At the PBEsol level, Si: silicon with 1 N and 2 Si added, structure 4fe6fe shows an energy from the start of 0.98 eV.